DFT results

We ran PBE0-D3(BJ)//ωB97X-D3(BJ) on gaseous Si(SH)3 (name: tris(sulfanyl)silicon) (remark: not checked against measurements) and found that its vertical ionization energy is 7.77 eV, its adiabatic ionization energy is 6.76 eV, its vertical electron affinity is 1.32 eV, its adiabatic electron affinity is 2.15 eV and its anion vertical detachment energy is 2.98 eV. We ran harmonic transition-state theory on optB88-vdW//rev-vdW-DF2 on CH₃CH₂CH(ads) → CH₃CH₂C(ads) + H(ads) on Si-terminated C54-phase TiSi₂(111) (remark: the same calculation in rev-vdW-DF2 missed its lab check on barriers) and found that its log10 of the forward rate constant in s⁻¹ (200 °C) is 7.6, its log10 of the forward rate constant in s⁻¹ (300 °C) is 8.5, its log10 of the forward rate constant in s⁻¹ (400 °C) is 9.2 and its log10 of the backward rate constant in s⁻¹ (300 °C, per site at unit coverages) is 8.5. We ran r2SCAN+rVV10//rev-vdW-DF2 on the reaction Al(N(CH3)2)Cl2* → Al(N(CH3)2)Cl* + Cl* on Al/Co-terminated CoAl(110) (remark: the same calculation in rev-vdW-DF2 missed its lab check; the slab's lower magnetic state isn't used) and found that its activation barrier from the adsorbed reactant is 0.05 eV and its energy of the transition state relative to the gas-phase reactant is -2.48 eV. We ran r2SCAN on Ge on C's site next to a vacancy of C in C (Fd-3m) (net spin 1 μB at charge +1 and 2 μB at charge 0) and found that its mass-weighted displacement ΔQ between the charge states (+1/0) is 0.13 amu^½ Å and its largest displacement of an atom between the charge states (+1/0) is 0.01 Å.